Calculations on a neutral O interstitial in MnCr2Se4 (Fd-3m) (28-atom cell) with r²SCAN yield a cell spin magnetic moment of 44 μ_B and a max. atomic spin moment m<sub>s</sub> of 4.337 μ_B.

Calculations on Cs2ZrCl4Br2 (C2/m) with LDA (remark: doubtful) yield a hole eff. mass (directional harmonic avg.) of 3.087 m0.

With r²SCAN, we obtain for the (110) surface of Cu5Al4 (I4/mmm) (5.6 Å film) (remark: doubtful) a density of states N(E) averaged over approximately E<sub>F</sub> ± 0.2 eV of 0.337 states/eV per atom.

With HSE06, we obtain for monoclinic Au<sub>6</sub>Ag<sub>5</sub>Sn(010) (C2/m) (film 8.7 angstroms in thickness) a vacuum work function of 4.32 eV.

With HSE06, we obtain for hexagonal Sc<sub>6</sub>PtSe<sub>2</sub>(10-10) (P-62m) (film 19.4 angstroms in thickness) a vacuum work function of 3.30 eV.

With GGA-PBEsol, we obtain for a neutral P interstitial in FrKAu4P2 (I-4m2) (32-atom cell, from the pure elements) an E<sub>f</sub> of 1.72 eV.

Calculations on trigonal La<sub>6</sub>RhCo<sub>2</sub> (P-31m) with GGA-PBEsol yield an atomic volume of 29.9 Å³/atom.

With GGA-PBEsol, we obtain for tetragonal ZrTaC<sub>2</sub>(101) (P4/nmm) (film 9.1 angstroms in thickness) a density of states N(E) averaged over approximately E<sub>F</sub> ± 0.2 eV of 0.263 states/eV per atom.

With HSE06, we obtain for tetragonal AcZnAsO(101) (P4/nmm) (film 7.6 angstroms in thickness) a theoretical band gap E<sub>g</sub> of 1.69 eV.

Calculations on tetragonal Rh<sub>2</sub>In<sub>2</sub>Sn (P4/mbm) with HSE06 yield a density of states N(E) averaged over approximately E<sub>F</sub> ± 0.2 eV of 0.357 states/eV per atom.

With r²SCAN, we obtain for a neutral nitrogen-on-phosphorus antisite defect in trigonal In<sub>4</sub>N<sub>2</sub>PAs (P3m1) (32-atom supercell, referenced to the pure elements) an E<sub>f</sub> of 0.48 eV.

With WC, we obtain for tetragonal Ru<sub>2</sub>Al<sub>3</sub> (I4/mmm) a density of states N(E) averaged over approximately E<sub>F</sub> ± 0.4 eV of 0.351 states/eV per atom.

With r²SCAN+rVV10, we obtain for monoclinic ScBiO<sub>3</sub>(001) (P2<sub>1</sub>/c) (film 7.5 angstroms in thickness) an E<sub>vac</sub> − E<sub>VBM</sub> of 6.00 eV.

With optB88-vdW, we obtain for orthorhombic HfTi<sub>3</sub>Si<sub>4</sub>(110) (Pmc2<sub>1</sub>) (film 8.3 angstroms in thickness) a vacuum work function of 3.66 eV.

With HISS+SOC, we obtain for tetragonal ZrSnO<sub>4</sub>(100) (I-4m2) (film 4.0 angstroms in thickness) a theoretical band gap E<sub>g</sub> of 5.26 eV.

With GGA-PBEsol, we obtain for a freestanding sheet of Pb<sub>8</sub>S<sub>4</sub>Te<sub>3</sub>Se (remark: doubtful) an E<sub>vac</sub> − E<sub>VBM</sub> of 4.23 eV.

With PET-OMat-S (machine-learned potential), we obtain for titanium on the indium site (site 3 of 3) in tetragonal In<sub>5</sub>Al<sub>2</sub>As<sub>7</sub> (I-4m2) (substitution level 1/10) a ΔE<sub>sub</sub> of 0.25 eV.

With BEEF-vdW, we obtain for a sheet of CoSb2O3Br2 a max. atomic spin moment m<sub>s</sub> of 2.527 μ_B.

Calculations on a freestanding sheet of monoclinic TiNiSnS<sub>3</sub> (P2<sub>1</sub>/m) (1L) with rVV10 yield a theoretical band gap E<sub>g</sub> of 0.00 eV.

Calculations on rhombohedral Ni<sub>3</sub>Se<sub>2</sub>(0001) (R32) (film 4.7 angstroms in thickness) with GGA-PBEsol yield a theoretical band gap E<sub>g</sub> of 0.00 eV.

With OFR2, we obtain for rhombohedral Rb<sub>3</sub>Ag<sub>3</sub>As<sub>2</sub> (R-3m) a theoretical band gap E<sub>g</sub> of 1.41 eV.

Calculations on monoclinic GdNbO<sub>4</sub>(110) (film 14.4 angstroms in thickness) with HSEsol yield an E<sub>vac</sub> − E<sub>VBM</sub> of 6.22 eV.

Calculations on tetragonal Mg<sub>3</sub>ZnO<sub>4</sub>(100) (P4/nmm) (film 6.0 angstroms in thickness) with rVV10 yield an E<sub>vac</sub> − E<sub>VBM</sub> of 4.80 eV.

Calculations on hexagonal Mg<sub>3</sub>Zr<sub>4</sub>(0001) (P6<sub>3</sub>/m) (film 12.4 angstroms in thickness) with HSE06 (remark: doubtful: it includes the strain energy of another functional's geometry) yield a surface energy per unit area of 1.35 J m-2.

With AM05, we obtain for manganese on the nickel site (site 3 of 3) in tetragonal La<sub>2</sub>Ni<sub>3</sub>P<sub>4</sub> (P-4m2) (substitution level 1/12) (remark: doubtful: it includes the strain energy of another functional's geometry) a ΔE<sub>sub</sub> of 1.28 eV.

Calculations on gold on the palladium site (next to 10 Pd and 2 Sn) in rhombohedral Pd<sub>5</sub>Sn (R32) (substitution level 1/20) with rev-vdW-DF2 (remark: doubtful: it includes the strain energy of another functional's geometry) yield a ΔE<sub>sub</sub> of 0.03 eV.

With r²SCAN, we obtain for tetragonal ReGaSi (P4/nmm) a formation enthalpy of -0.33 eV per atom.

With r²SCAN, we obtain for arsenic on the oxygen site (site 2 of 2) in monoclinic PdSO<sub>4</sub> (C2/c) (substitution level 1/32) a cell spin magnetic moment of 1 μ_B and a max. atomic spin moment m<sub>s</sub> of 0.359 μ_B.

Calculations on a freestanding sheet of orthorhombic OsOCl<sub>2</sub> (Immm) (1L) with r²SCAN+D3(BJ) yield an energy of cleavage of 0.28 J m-2.

Calculations on Ca3RhCu (Pmmn) with PET-OMat-S (machine-learned potential) yield an atomic volume of 25.5 Å³/atom.

With LDA, we obtain for a neutral Mg vacancy (site 3 of 3) in CaMg6Cu6 (C2/m) (26-atom cell) a density of states N(E) averaged over approximately E<sub>F</sub> ± 0.4 eV of 0.407 states/eV per atom.

With r²SCAN, we obtain for tetragonal VAu<sub>3</sub>(100) (P4/nmm) (film 4.7 angstroms in thickness) a density of states N(E) averaged over approximately E<sub>F</sub> ± 0.2 eV of 0.284 states/eV per atom.